Computed values

Q: What does r2SCAN meta-GGA give for the (110) surface of tetragonal Pd<sub>3</sub>V<sub>2</sub> [I4/mmm] (7.6-Å-thick slab) (remark: doubtful)?
A: The calculated band gap is 0.0 eV.

Q: What does HSE06 hybrid DFT give for a (110) surface slab of CuNbRu<sub>2</sub>Ta<sub>2</sub> (with a thickness of about 8 Å)?
A: The calculated band gap is 0.0 eV.

Task: estimate the r2SCAN meta-GGA result for the (10-10) surface of hexagonal AlCu<sub>3</sub>La<sub>2</sub> [P6<sub>3</sub>/mmc] (14.4-Å-thick slab).
Answer: calculated band gap 0.0 eV

Task: estimate the OFR2 result for the (001) surface of Na3Ca2BiO6 [Fddd] (5.0 Å film).
Answer: calculated band gap 1.6 eV

Task: estimate the optB88-vdW result for the (110) surface of wurtz-stannite Ag<sub>2</sub>S<sub>4</sub>SiZn (10.0-Å-thick slab).
Answer: calculated band gap 2.1 eV
In experiments on bulk Ag2S4SiZn (Pc), the optical gap is 3.28 eV.

Task: estimate the HSE12s result for the (100) surface of tetragonal As<sub>2</sub>KORbSc<sub>2</sub> [I4mm] (8.7-Å-thick slab).
Answer: calculated band gap 0.5 eV

Q: What does r2SCAN+rVV10+SOC give for a sheet of ZrPt2Se4Te2 [Cm] (1 layer) (remark: doubtful: the gap is so narrow that the bands may be crossed or inverted)?
A: The calculated band gap is 0.1 eV.

Q: What does DFT-LDA give for tetragonal CoNbTi<sub>2</sub> [P4/mmm]?
A: The calculated band gap is 0.0 eV.

Task: estimate the DFT-LDA result for the (100) surface of tetragonal Al<sub>2</sub>CaCu<sub>2</sub> [I4/mmm] (8.3-Å-thick slab).
Answer: calculated band gap 0.0 eV

Q: What does r2SCAN+rVV10 give for tetragonal Mo<sub>4</sub>RhV<sub>5</sub> [P4/mmm]?
A: The calculated band gap is 0.0 eV.

Task: estimate the DFT-LDA result for Y4BiTe3 [I4/mmm].
Answer: calculated band gap 0.0 eV

Q: What does HSE06 hybrid DFT give for the (100) surface of orthorhombic As<sub>2</sub>Ba<sub>2</sub>Mg [Cmc2<sub>1</sub>] (6.8-Å-thick slab)?
A: The calculated band gap is 0.6 eV.